compound  symmetry  system  method  surface formation energy [J/m^2]
FeNi2(1 1 0)  I4/mmm  5.3 Å film  EAM (force field)  1.76